{"compound": "ordered Hf0.5Zr0.5O2", "space_group": "Pc, No. 7", "system": "Mg substitutional on Hf next to a C substitutional on O (Mg_Hf–C_O), polar orthorhombic phase, Hf and Zr in alternate (001) planes, charge -1, spin 1/2, on the O site with 2 Hf and 1 Zr at a mean 2.11 Å, about C1 symmetry, nucleus: Mg with 6 O at 1.96 to 2.44 Å and 1 C at 2.33 Å, part of the defect, 2.33 Å from the atom with the most spin", "method": "r2SCAN on HSE06 geometries", "e²qQ/h for ²⁵Mg [MHz]": -8.89, "net unpaired spin inside the atomic Voronoi polyhedron [electrons]": 0.014}
{"compound": "*HCOOH → *HCOO + *H on Ru(0001) predosed with chlorine to 5.9 atoms nm⁻²", "system": "1.02 nm² cell", "method": "rev-vdW-DF2", "remark": "this method missed its lab check on clean surfaces' barriers", "activation energy from the adsorbed reactant [eV]": 0.38, "reverse Ea relative to isolated adsorbed products [eV]": 1.06, "ETS(covered) − ETS(clean), both relative to the gas phase [eV]": 0.07}
{"compound": "BP (F-43m) with Be on 6.25% of the B sites (2.7×10²¹ cm⁻³)", "system": "periodic array of neutral dopants, at the undoped r2SCAN lattice, no spin-orbit coupling", "method": "HSE06 on r2SCAN geometries", "remark": "this method missed its lab check", "hole optical effective mass [m0]": 0.440, "unscreened plasma energy ħω_p [eV]": 2.90}
{"compound": "IGZO", "space_group": "R3m, No. 160", "system": "Fe substitutional on Zn (Fe_Zn), ordered model, charge +1, 5 unpaired electrons, no free-carrier scattering, 1e20 defects/cm³", "method": "PBEsol (partly with r2SCAN force constants) + T-matrix and Boltzmann transport", "remark": "the same calculation in r2SCAN missed its lab check on dopants that give free carriers; the defect's scattering is probably a little low; leaves out scattering by the defect's spin or reorientation; the real, disordered material conducts heat much less well", "κph(300 K) along c [W m⁻¹ K⁻¹]": 16.3}
{"compound": "perovskite (CaTiO3)_8 cell with La occupying 1 and Na occupying 1 of the Ca positions", "system": "lowest arrangement found, stress-free, space group Pm, pseudocubic axes a ≤ b ≤ c, single domain at 0 K and fixed strain", "method": "r2SCAN+rVV10 with PBEsol's Born charges and ε∞", "remark": "this method missed its lab check; the perovskite cell's tilts and polarity may come from its cation order; the cell is polar, so this may be a frozen ferroelectric's response; r2SCAN+rVV10 overestimates undoped CaTiO3's permittivity", "large-signal permittivity along a over ±1 MV/cm": 160, "induced polarization P_ind (1 MV/cm, E ∥ a) [μC/cm²]": 14.12, "energy stored per unit volume at 1 MV/cm in the a direction [J/cm³]": 5.44}
{"compound": "V_O+N near the interface of the La-doped HfO2/SiO2 stack on Si(001)", "system": "0.2 Å into the amorphous HfO2 from interface 2, the first interface of SiO2 with HfO2", "method": "HSE06", "remark": "one site in one model; includes a wider rearrangement of the stack; a lower structure may be missing; not checked against measurements", "binding energy referenced to a single N atom in vacuum (p-type limit with EF at the Si VBM, positive for exothermic binding) [eV]": 2.29, "E_bind (isolated N atom reference, EF = EV + Eg/2 of Si, > 0 if bound) [eV]": 3.98, "energy required to remove N as a free atom with EF at the bottom of the Si conduction band [eV]": 5.67}
{"compound": "scission of a ring bond in cyclo[C(CH2CH3)(O)CHCCCH]*, yielding CH3CH2C(O)CHCCCH*, on Ir(100)", "method": "optB88-vdW//rev-vdW-DF2", "remark": "the same calculation in rev-vdW-DF2 missed its lab check", "activation energy from the adsorbed reactant [eV]": 0.96}
{"compound": "Al(CH3)3* ⟶ Al(CH3)2* + CH3* on Al/Ni-terminated NiAl(110) with a prior CH3 areal density of 7.5 per nm²", "system": "0.94 nm² cell", "method": "r2SCAN+rVV10//rev-vdW-DF2", "remark": "the same calculation in rev-vdW-DF2 missed its lab check on clean surfaces' barriers; the layer rearranges into a higher form than its reference, and a lower one may exist; an adsorbed state may be short-lived; the layer rearranges into a lower form than its reference; the layer has a lower arrangement that the search missed; the barrier may be too high, as the path starts above the reactants' lowest state; the saddle has no imaginary mode on a rigid slab", "reverse Ea relative to isolated adsorbed products [eV]": 0.95}
{"compound": "added La atom in a-TaC", "system": "relaxed from the largest voids, mean over sites", "method": "PBEsol on r2SCAN geometries", "remark": "not checked against measurements; a learned potential made the glass; an estimate, as the glass settled further at some sites; the glass settled further at some sites", "insertion energy relative to bulk La [eV]": -0.71}
{"compound": "amorphous Ga2O3 (a-Ga2O3)", "system": "O atom (bonded to 3 Ga at 1.85 to 1.97 Å), defect-free, quenched sample 5", "method": "r2SCAN with semicore states", "remark": "such values missed their lab check; a learned potential made the glass", "electric quadrupole coupling constant C_Q of the O-17 nucleus [MHz]": 5.08}
{"compound": "bare Mo(110)", "system": "band of the symmetric Mo-C stretch of CH3 bonded to three Mo (one mode per cell) at the reacting site after the step Pt(MeCp)Me3 → Pt(MeCp)Me2* + Me*, 1.1 nm² cell", "method": "r2SCAN+rVV10", "remark": "such values missed their lab check in r2SCAN+rVV10; other bonds also changed, which the equation doesn't show; the product may have lower forms", "wave number (harmonic) [cm-1]": 415, "harmonic wavenumber after deuteration (H → D) [cm-1]": 390}
{"compound": "La-substituted polar orthorhombic HfO2 with La on 6.25% of cation sites, having compensating vacancies on 1.56% and uncompensated vacancies on 3.12% of its O sites", "system": "stress-free, one quasi-random Hf30La2O61 cell, uniform polarization reversal with the polar and spacer layers swapping roles", "method": "LDA", "remark": "not checked against measurements; an electronic state is unsure", "reaction energy of polarization switching, E_final − E_initial, without dopant rearrangement [meV per formula unit]": 29.6, "Psp (half the switching charge along c) [μC/cm²]": 54.5}
{"compound": "Ti diffusion along the Σ11 (113)[1-10] symmetric tilt grain boundary in fcc Al", "method": "r2SCAN", "remark": "this method missed its lab check", "relative energy of substitutional Ti, referenced to the most stable Ti state there [eV]": 0.00, "energy of the Ti_Al–V_Al pair relative to the most stable Ti state there [eV]": 0.59, "excess energy of interstitial or interstitialcy Ti over the most favorable Ti state there [eV]": 1.79}
{"compound": "the reaction SiH2Cl2* → SiH2Cl* + Cl* on Si-terminated MnP-type RhSi(011) (axes b < a < c) precovered with 4.4 CH2CHCH2 per nm²", "system": "1.58 nm² cell", "method": "harmonic transition-state theory on r2SCAN+rVV10//rev-vdW-DF2", "remark": "the same calculation in rev-vdW-DF2 missed its lab check on clean surfaces' barriers; the barrier may be too high, as the path starts above the reactants' lowest state; the layer rearranges into a higher form than its reference, and a lower one may exist", "lg(k_fwd/s⁻¹) at 200 °C": -15.1, "lg(k_fwd/s⁻¹) at 300 °C": -10.5, "lg(k_fwd/s⁻¹) at 400 °C": -7.3, "decadic logarithm of the reactive sticking coefficient at 300 °C in the absence of blocking by the layer": -23.2}
{"compound": "non-crystalline TiSi2O6", "system": "one Ar atom, at one cell's bottleneck, in a ring of 3 Ti, 4 Si and 7 O atoms, centred 2.19 Å from the nearest atom of the undisturbed glass, closest contact Ar to O 2.59 Å", "method": "r2SCAN+rVV10", "remark": "not checked against measurements; a learned potential made the glass", "energy barrier for permeation from the gas phase to the highest saddle point on the most favourable path through the glass [eV]": 1.45, "ΔE_ZPE for the barrier to permeation [eV]": 0.03}
{"compound": "Al(CH3)2ClF adsorbed on the ZrAl3(110) surface, D0₂₃ structure, Al-terminated", "method": "r2SCAN+rVV10//rev-vdW-DF2", "remark": "the same calculation in rev-vdW-DF2 missed its lab check", "formation energy relative to Al(s), CH4(g), HCl(g), HF(g) and H2(g) [eV]": -3.47}